Simulation summary

Ag2TeI4 (I4/m)
functional: v2-sregTM
electron effective mass: 0.68 electron masses

Zn6S2SeTe3 (P3m1)
functional: GGA-PBEsol
shear modulus (Hill average): 26.94 GPa
Young's modulus (Hill average): 70.10 GPa
elastic constant C11: 99.69 GPa
elastic constant C12: 39.04 GPa
elastic constant C13: 34.81 GPa